Calculated properties

We ran rVV10 on Zr2Sn2PtS10 in P-3m1 and found that its shear modulus (Hill average) is 24.57 GPa, its Young's modulus (Hill average) is 61.28 GPa, its elastic constant C11 is 134.8 GPa, its elastic constant C12 is 34.09 GPa and its elastic constant C13 is 15.12 GPa.